How well do first-principles methods describe rock-salt RbF?

### Cohesive energy
| source | value | notes |
|---|---|---|
| PBE | 3.62 eV/atom | calculated |
| diffusion Monte Carlo, on the r2SCAN structure | 3.7 eV/atom | calculated |
| AFQMC, on the r2SCAN structure | 3.76 eV/atom | calculated |
| r2SCAN+rVV10 | 3.78 eV/atom | calculated |
| r²SCAN | 3.68 eV/atom | calculated |
| measured | 3.68 eV per atom | - |
| measured | 169.8 kcal/mol, or 3.682 eV per atom | - |
| measured | 171 kcal/mol, or 3.71 eV per atom | - |
| measured | 3.8 eV per atom | NaCl structure |

### Formation energy
| source | value | notes |
|---|---|---|
| PBE | -2.649 eV/atom | calculated |
| PBEsol+D3(BJ) | -2.964 eV/atom | calculated |
| r2SCAN+rVV10 | -2.916 eV/atom | calculated |
| r²SCAN | -2.87 eV/atom | calculated |
| LAK | -2.968 eV/atom | calculated |
| PBE0 | -2.745 eV/atom | calculated |
| r2SCAN0 | -2.905 eV/atom | calculated |
| PET-OMat (a learned potential that was trained on PBE), at its own relaxed structure and not DFT's | -2.656 eV/atom | calculated |
| RPBE | -2.57 eV/atom | calculated |
| revPBE | -2.562 eV/atom | calculated |
| LDA | -2.852 eV/atom | calculated |
| PBEsol | -2.66 eV/atom | calculated |
| MACE-MPA-0 (a learned potential that was trained on PBE), at its own relaxed structure and not DFT's | -2.645 eV/atom | calculated |
| vdW-DF2 | -2.948 eV/atom | calculated |
| measured | -131.8 kcal/mol, or -2.858 eV/atom | formation enthalpy, 298 K |
| measured | -549 kJ/mol, or -2.85 eV/atom | formation enthalpy, 298 K |
| measured | -133.2 kcal/mol, or -2.888 eV/atom | formation enthalpy, from solid metal and gaseous halogen |

### Lattice constant a
| source | value | notes |
|---|---|---|
| r2SCAN+D4 | 5.623 Å | calculated |
| rev-vdW-DF2 | 5.646 Å | calculated |
| r2SCAN+D3 | 5.603 Å | calculated |
| vdW-DF2 | 5.732 Å | calculated |
| r2SCAN+rVV10 | 5.588 Å | calculated |
| revPBE+D3 | 5.751 Å | calculated |
| HSE06 | 5.691 Å | calculated |
| AM05 | 5.69 Å | calculated |
| PBEsol | 5.609 Å | calculated |
| PBE0 | 5.686 Å | calculated |
| r²SCAN | 5.636 Å | calculated |
| PBE | 5.741 Å | calculated |
| LDA | 5.464 Å | calculated |
| HSE06+D3 | 5.575 Å | calculated |
| measured | 5.64 Å | cF8 |